Calculated properties

[MACE-MPA-0 (machine-learned potential)] SrY2Ni4Ga2 in C2/m (remark: without LO-TO splitting): highest optical phonon frequency at Γ = 240 1/cm
[LDA] Ruddlesden-Popper Ba2ZrO4, C incorporated on the O sublattice (next to 2 Zr), 1-in-20 replacement (remark: doubtful: it includes the strain energy of another functional's geometry): substitution energy = 9.98 eV
[MS0] HfZrS3Te in P-3m1, No. 164, neutral S vacancy (site 2 of 3), 36-atom host supercell, chemical potentials taken from the elemental phases (remark: doubtful: it includes the strain energy of another functional's geometry): ΔEf = 3.85 eV
[r²SCAN] Fe-Pd-Ni compound Fe4PdNi7 in P-1, No. 2, (001)-oriented surface, 6.1 Å thick film: mean NN distance = 2.437 angstrom, z_max − z_min of the slab's atomic positions = 4.251 angstrom, shortest interatomic contact = 2.421 angstrom
[r2SCAN+SOC] Y-Sc-Ga compound YScGa in P4/nmm, No. 129, neutral Ga-on-Y antisite, 24 atoms/cell: density of states within about 0.4 eV of the Fermi energy = 0.916 states/eV per atom
[GGA-PBEsol] Ba-Ca-Pd compound BaCa3Pd8 in P3m1, No. 156, La incorporated on the Ca sublattice (next to 4 Ca and 12 Pd), 1-in-9 replacement: density of states within about 0.4 eV of the Fermi energy = 0.414 states/eV per atom
[vdW-DF] La-Sc-Pd-Ga compound LaScPd2Ga2 in P-3m1, No. 164, (10-10)-oriented surface, 3.8 Å thick film (remark: doubtful): density of states within about 0.2 eV of the Fermi energy = 1.206 states/eV per atom
[EAM (force field)] Pt-Au compound Pt3Au2 in R-3m, No. 166, (0001)-oriented surface, 11.6 Å thick film: surface energy γ = 1.64 J/m2
[GGA-PBEsol] La6GaSb2 (lanthanum gallium antimonide), (10-10)-oriented film, with a thickness of about 15 Å, orientation given in the ordered crystal's own axes: density of states within about 0.2 eV of the Fermi energy = 1.382 states/eV per atom
[HSE] Ni2SnSb in P-6m2, neutral Sn vacancy, 32-atom cell, from the pure elements (remark: doubtful: it includes the strain energy of another functional's geometry): ΔEf = 2.80 eV
[r2SCAN+rVV10+SOC] NbW2S3Te3 in Cm, No. 8, N incorporated on the S sublattice (site 2 of 3), 1-in-9 replacement (remark: doubtful: it includes the strain energy of another functional's geometry): substitution energy = 1.51 eV
[MACE-MPA-0+D3(BJ) (machine-learned potential)] BaSrBi4O8 (barium strontium bismuth oxide) in Cm, No. 8: V/N = 19.1 Å3/atom
[r2SCAN+D3(BJ)] TiPt4Se10 (titanium platinum selenide) in P-3m1, No. 164: unit-cell parameter a = 3.695 angstrom, unit-cell edge length c = 27.20 angstrom
[SevenNet-l3i5+D3(BJ) (machine-learned potential)] Ba4SrAu2O8 in I4/mmm: E_form = -1.96 eV/atom
[HSE] LiSrP in P63/mmc, neutral P vacancy, 24-atom cell, from the pure elements (remark: doubtful: it includes the strain energy of another functional's geometry): ΔEf = 4.59 eV
[GGA-PBEsol] K2NiF4-type dibarium stannate, (100)-oriented surface, 6.2 Å thick film: electron affinity = 2.30 eV
[rVV10] ZrTiSe4 (zirconium titanium selenide) in P2/m, No. 10, Re incorporated on the Ti sublattice, 1-in-4 replacement: substitution energy = 3.50 eV
[r²SCAN] SrCa5SSe3Te2 in Cm, No. 8: E_form = -2.17 eV/atom
[GGA-PBEsol] Sc3In3Sb2Te4 in P-1, No. 2: V/N = 27.9 Å3/atom
[r²SCAN] Ga4Al2AsSb5 in C2, No. 5: E_form = -0.28 eV/atom
[HSE] HfZr4MoN6 (hafnium zirconium molybdenum nitride) in P3m1, No. 156, Pb incorporated on the Zr sublattice (site 1 of 4), 1-in-16 replacement: substitution energy = 6.16 eV
[r²SCAN] Ca2Ni2Ge in C2/c, (010) surface, 11.0 Å film: density of states within about 0.2 eV of the Fermi energy = 0.565 states/eV per atom
[GGA-PBEsol] gallium orthotantalate in Pbcn, No. 60, (010)-oriented surface, 11.6 Å thick film: surface energy γ = 1.15 J/m2
[r²SCAN] YFePdSi2 (yttrium iron palladium silicide) in I-4m2, No. 119: density of states within about 0.4 eV of the Fermi energy = 0.495 states/eV per atom
[HISS+SOC] PoSbBr in P3m1, sheet, 2 layers (remark: doubtful): electron affinity = 6.47 eV
[r²SCAN] NpSi (neptunium silicide) in Cmcm, No. 63, (001)-oriented surface, 6.8 Å thick film: density of states within about 0.2 eV of the Fermi energy = 1.931 states/eV per atom
[r²SCAN] Zr6Ga2Al in P-62m, (10-10) surface, 6.5 Å film: theoretical band gap Eg = 0.00 eV
[PET-OMat-S (machine-learned potential)] NiV2O6 in C2/c, (001) surface, 8.0 Å film: surface energy γ = 0.75 J/m2
[r2SCAN+SOC] SrCa8Mg4 in C2/m, Ta substituting for Ca (14-fold site), 1 in 16 (remark: doubtful: it includes the strain energy of another functional's geometry): substitution energy = 3.72 eV
[vdW-DF3-opt2] AgGa2AsSe2 in I-4m2, No. 119, (100)-oriented surface, 4.0 Å thick film: ionization energy = 4.55 eV
[GGA-PBEsol] In3Ti2SnO6 (indium titanium tin oxide) in C2/m, No. 12: magnetization M = 0.12 μ_B/atom
[r2SCAN+rVV10] PbCdSn2S4 (lead cadmium tin sulfide) in Pm, No. 6, atomically thin sheet, layer count 1: CBM effective mass = 0.14 m0